Computed values

indium nitride, zirconium incorporated on the indium sublattice, +1 charge state, 1 × 10²⁰ defects per cm³, excluding scattering by free carriers, isotropic average by r²SCAN + T-matrix and Boltzmann transport (remark: this method missed its lab check on dopants that give free carriers; the defect's scattering is probably a little low) → κ_lat at 300 K with the defect modeled as a pure force-constant perturbation 91.5 W/(m·K)
3C-SiC (F-43m), In on C's site, charge +1, 2 unpaired electrons, no free-carrier scattering by PBEsol (partly with r²SCAN force constants) + T-matrix and Boltzmann transport (remark: the same calculation in r2SCAN missed its lab check on dopants that give free carriers; the defect's scattering is probably a little low; leaves out scattering by the defect's spin or reorientation; may not be converged in the phonon mesh; rough, as its electronic state depends on the k-points) → phonon thermal conductivity at 300 K and a defect density of 1 × 10¹⁷ cm⁻³ 478 W/(m·K), phonon thermal conductivity at 300 K and a defect density of 1 × 10¹⁸ cm⁻³ 449 W/(m·K), κ_lat(300 K) at a defect concentration of 1×10¹⁹ cm⁻³ 321 W/(m·K), 300 K lattice thermal conductivity at a defect density of 1E20 cm-3 130 W/(m·K)